DFT results

## La2Pt6P [C2/m]
r²SCAN results
minimum Pt–P interatomic distance: 2.41 Å
minimum La–Pt interatomic distance: 2.97 Å